## M'-TaYO$_{4}$
r²SCAN results
remark: without LO-TO splitting
ω$_{max}$(Γ): 811 cm⁻¹
measured: highest zone-centre phonon = 818 cm⁻¹ (M' (modified monoclinic), powder, Raman-active modes only, Raman spectroscopy)